Compound & Case & Functional & Result \\
\hline
one Ar atom on free-standing monolayer h-BN with a four-atom hole (one N and its three neighbours) whose 6 rim atoms each carry one H & at the transition state for permeation & HSE06-D3(BJ) on r2SCAN+rVV10 geometries & calculated gap between the highest occupied and lowest unoccupied states at Γ for a sheet supercell of 74 atoms 5.51 eV \\
one CO molecule on free-standing monolayer h-BN with a triangular nine-atom hole (six B and three N) whose 9 rim atoms each carry one H & in its well within the opening & HSE06-D3(BJ) on r2SCAN+rVV10 geometries & calculated gap between the highest occupied and lowest unoccupied states at Γ for a sheet supercell of 96 atoms 4.44 eV \\
one Ne atom on free-standing monolayer h-BN with a four-atom hole (one N and its three neighbours) whose 6 rim atoms are replaced by O & at the transition state for passing through & HSE06-D3(BJ) on r2SCAN+rVV10 geometries & calculated gap between the highest occupied and lowest unoccupied states at Γ for a sheet supercell of 68 atoms 5.85 eV \\
one H2O molecule on free-standing monolayer 1H-MoS2 with one Mo vacancy & at the physisorption minimum & HSE06-D3(BJ) on r2SCAN+rVV10 geometries & calculated gap between the highest occupied and lowest unoccupied states at Γ for a sheet supercell of 80 atoms 0.90 eV \\
lone P atom on a substrate-free monolayer of hexagonal BN with one vacant B site & landing-site geometry & HSE06-D3(BJ) on r2SCAN+rVV10 geometries & calculated gap between the highest occupied and lowest unoccupied states at Γ for a sheet supercell of 71 atoms 4.87 eV \\
lone NH3 molecule on a substrate-free, pristine SiO2 sheet with the hexagonal bilayer structure & in its well within the opening & r2SCAN+rVV10 & calculated gap between the highest occupied and lowest unoccupied states at Γ for a sheet supercell of 84 atoms 5.52 eV \\
one Kr atom on free-standing monolayer h-BN with a triangular nine-atom hole (six B and three N) whose 9 rim atoms each carry one H & at the transition state for passing through & HSE06-D3(BJ) on r2SCAN+rVV10 geometries & calculated gap between the highest occupied and lowest unoccupied states at Γ for a sheet supercell of 96 atoms 5.42 eV \\
one He atom on free-standing monolayer h-BN with a triangular nine-atom hole (six B and three N) whose 9 rim atoms each carry one H & at the physisorption minimum & r2SCAN+rVV10 & calculated gap between the highest occupied and lowest unoccupied states at Γ for a sheet supercell of 96 atoms 4.83 eV \\